We ran r2SCAN on germanium(IV) sulfide in I4̄2d and found that its temperature coefficient of the band gap at 300 K is -0.94 meV/K, its ΔE_g(ZPR) is -227 meV, its band gap renormalization at 300 K is -392 meV, its ΔE_g (0 K → 300 K) is -165 meV and its Tr(ε_∞)/3 is 5.30.

When BaAsSe₂ in C2 is calculated with r²SCAN+rVV10 and r²SCAN (remark: signs depend on the cell's orientation), the piezoelectric coefficient e34 is -0.23 C/m2 and the piezoelectric coefficient e36 is 0.00 C/m2.

When Cu₇Ag in P4/mmm is calculated with r2SCAN, the energy below which phonons contribute half of the electrical resistivity at 77 K is 15 meV.

We ran r²SCAN+U on NiUO₄ in Imma (at 600 K) and found that its a-axis lattice thermal conductivity is 3.9 W m⁻¹ K⁻¹, its lattice thermal conductivity along the b axis is 3.6 W m⁻¹ K⁻¹ and its c-axis phonon thermal conductivity k_ph is 2.9 W m⁻¹ K⁻¹.

We ran r²SCAN with spin–orbit coupling on Ag₃Ga₃SiSe₈ in P4̄ and found that its σ/τ at zero doping and T = 900 K is 0.00094 ×10¹⁸ per Ω m s.

When negative charge carriers (e⁻) in CdZn₂S₃ in Cc is calculated with HSE06 with spin–orbit coupling, the thermopower at 600 K for a doping level of 1e+18 cm⁻³ is -374 uV/K, the thermopower at 600 K for a doping level of 1e+19 cm⁻³ is -187 uV/K and the thermopower at 600 K for a doping level of 1e+20 cm⁻³ is -59 uV/K.

When β-lutetium pyrosilicate is calculated with r2SCAN, the Lu a-axis RMS displacement at 298 K is 0.062 Å, the √⟨u_b²⟩ of Lu at 298 K is 0.062 Å, the Lu c-axis RMS displacement at 298 K is 0.072 Å, the Si a-axis RMS displacement at 298 K is 0.060 Å, the √⟨u_b²⟩ of Si at 298 K is 0.068 Å and the Si c-axis RMS displacement at 298 K is 0.060 Å.

When Nb₂AlC MAX phase in P6₃/mmc is calculated with r2SCAN, the average linear TEC at T = 1000 K is 7.8 ppm/K and the average linear TEC at T = 1300 K is 8.0 ppm/K.